First-principles data

- ordered Ga0.8Al0.2P [I-4m2, tetragonal], (100) face, 3.9 Å thick: PET-MAD-S 1.6 (machine-learned potential) surface energy 0.73 J/m2
- WZ AsIn, (11-20) face, 6.4 Å thick: PET-OMat-S (machine-learned potential) surface energy 0.42 J/m2; vs measured: AsIn (F-43m): surface energy 0.43 J/m² (single crystal, (110) face, indentation)